Within the study of a defect (r2SCAN, against HSE06's band edges, with one trapped carrier's self-interaction removed), Li at an interstitial site in Hf3O12Sc4 (space group P-1, no. 2) is found to have a defect formation energy (DFE) with EF at the center of the band gap, under defect-favoring growth conditions of -0.90 eV and a ΔEf of the interstitial (EF at mid-gap, μ of the pure element) of -1.41 eV.
Cu at an interstitial site in chalcopyrite GeSb2Zn was studied in the study of a defect (r2SCAN, against HSE06's band edges), where its defect formation energy (DFE) with EF at the center of the band gap, under defect-favoring growth conditions equals 1.34 eV and its ΔEf of the interstitial (EF at mid-gap, μ of the pure element) equals 1.34 eV.